intermetallic Ta₃Co₂Ni₄Ga₃ (space group #139), spin polarisation off | DFT-r2SCAN | bulk elastic modulus 218 GPa
titanium copper aluminum boride (Ti₄Cu₂Al₃B₁₀) (space group #65), spin polarisation off | DFT-r2SCAN | bulk elastic modulus 207 GPa
DyWO₄Cl (space group #12) | r2SCAN+rVV10 | bulk elastic modulus 82 GPa
PrSiB₃ (space group #119) | DFT-PBE | bulk elastic modulus 135 GPa
PbAu2O4 (space group I41/a) | r2SCAN+rVV10 | bulk elastic modulus 116 GPa
Ti₆BAs₂ (space group #189) | DFT-r2SCAN | bulk elastic modulus 156 GPa
FeGaO(PO₄) (space group #12) | DFT-r2SCAN | bulk elastic modulus 81 GPa
neodymium thorium osmium silicide (NdThOs₃Si₃) (space group #129) | DFT-r2SCAN | bulk elastic modulus 126 GPa
LaBC₅ (space group #38) | DFT-r2SCAN | bulk elastic modulus 175 GPa
Tl3ScO3 (space group P21/m) | r2SCAN+rVV10 | bulk elastic modulus 30 GPa
cesium zinc antimonide (CsZnSb) (space group #187) | r2SCAN+rVV10 | bulk elastic modulus 29 GPa
defect chalcopyrite cadmium indium telluride | r2SCAN+rVV10 | bulk elastic modulus 29 GPa
Si (silicon) (space group #65), spin polarisation off | DFT-r2SCAN | bulk elastic modulus 92 GPa [observed: Si (Fd-3m): bulk modulus 99 GPa (experimental reference value)]
intermetallic BaZn₂ (space group #74) | DFT-r2SCAN | bulk elastic modulus 32 GPa
Gd₂CCl (space group #166) | DFT-r2SCAN | bulk elastic modulus 73 GPa
SiO₂ (silica) (space group #46) | DFT-r2SCAN | bulk elastic modulus 29 GPa [observed: SiO2 (amorphous): bulk modulus 36 GPa]
Heusler YPd₂Sn | DFT-PBE | bulk elastic modulus 107 GPa
SrB₆O₁₀ (strontium hexaborate) (space group #1) | DFT-r2SCAN | bulk elastic modulus 164 GPa
barium calcium gold germanide (BaCaAu₂Ge₂) (space group #164) | DFT-r2SCAN | bulk elastic modulus 59 GPa
intermetallic TaRu₂ (space group #71) | DFT-r2SCAN | bulk elastic modulus 275 GPa
LaCu2 (space group P6/mmm) | DFT-PBE | bulk elastic modulus 67 GPa
lutetium indium sulfide (Lu₃InS₆) (space group #43) | DFT-r2SCAN | bulk elastic modulus 53 GPa
vacancy-ordered double perovskite Cs2PtBr6 (space group Fm-3m) | r2SCAN+rVV10 | bulk elastic modulus 15 GPa
L12 YAl3 (space group Pm-3m) | DFT-r2SCAN | bulk elastic modulus 82 GPa